formula & space group & theory & calculated VBM–CBM gap [eV] \\
\hline
YScS$_2$ & R3m, no. 160 & HSE06 & 0.00 \\
Mg$_2$Li$_2$RbF$_7$ & #139 & HSE06 & 9.72 \\
Nb6NiAs2 & P-62m & r2SCAN & 0.00 \\
K$_3$Sr$_2$PuO$_6$ & C2/m, no. 12 & r2SCAN & 1.38 \\
YHg$_2$ & P6/mmm, no. 191 & r2SCAN & 0.00 \\
Fe3W4N8 & C2/m & HSE06 & 0.00 \\
InMnLa$_2$S$_5$ & #36 & r2SCAN & 0.00 \\
SrPtGa$_4$ & Cmcm, no. 63 & r2SCAN & 0.00 \\
BaSrSi & Pnma, no. 62 & HSE06 & 0.34 \\
CsGdO2 & R-3m & HSE06 & 3.95 \\
Ti$_4$CuSnN$_2$ & P$\bar{6}$m2, no. 187 & r2SCAN & 0.00 \\
LaPd$_2$ & P6/mmm, no. 191 & r2SCAN & 0.00 \\
Li5Ce5Si4N12 & P-4b2 & HSE06 & 2.36 \\
Ag$_7$NbS$_6$ & P1, no. 1 & HSE06 & 1.74 \\
δ-caesium lead triiodide & - & r2SCAN+rVV10 & 2.82 \\
SrAg4F12 & Im-3m & HSE06 & 0.00 \\